Within DFT-r2SCAN, an O atom (neighbours Zn at 1.87 Å (which has 4 O), Ga at 1.89 Å (4 O), In at 2.21 Å (6 O); 2.16 Å from the defect) at an O vacancy holding two H (charge 0; as two H on metals; the missing O was bonded to 1 In and 2 Ga; nearest metals Ga at 2.0 Å, Ga at 2.0 Å, In at 2.4 Å, Zn at 2.9 Å and Zn at 3.0 Å) in non-crystalline InGaZnO₄ (remark: such values missed their lab check; a learned potential made the glass) is found to have a quadrupole coupling C_Q of ¹⁷O of 4.29 MHz and a field-gradient asymmetry η of 0.13.

An O atom (bonded to 1 In and 3 Zn; 3.20 Å from the defect) at interstitial H (charge -1; as a hydroxyl; nearest metals Zn at 2.3 Å, Zn at 2.3 Å, Ga at 2.5 Å, Ga at 2.8 Å and In at 3.0 Å) in amorphous 1:1:2 indium-gallium-zinc oxide was studied in LAK on r2SCAN geometries (remark: such values missed their lab check; a learned potential made the glass; metals trap two of the electrons, and in HSE06 such forms are almost never as stable as charge +1), where its quadrupole coupling C_Q of ¹⁷O equals -1.61 MHz.

Within DFT-r2SCAN, an O atom (bonded to 3 In and 1 Zn at 2.06 to 2.39 Å) in amorphous 4:1:1 indium-gallium-zinc oxide (defect-free, melt-quenched sample 2) (remark: such values missed their lab check; a learned potential made the glass) is found to have a quadrupole coupling C_Q of ¹⁷O of 3.07 MHz and a field-gradient asymmetry η of 0.34.